Compound; Case; Method; Remark; net charge of the most stable defect state at EF − EV = 0 in bixbyite In₂O₃ [e]; Stable charge state with the Fermi level at the conduction band minimum of bixbyite In₂O₃ [e]
C on O's site near the interface of amorphous Al2O3 on bixbyite In2O3(001); 0.4 Å into the amorphous Al2O3 from interface 1; HSE06; "one site in one model; shallow levels aren't counted; the defect moves or rebonds away from this site; includes a wider rearrangement of the stack"; 6; 4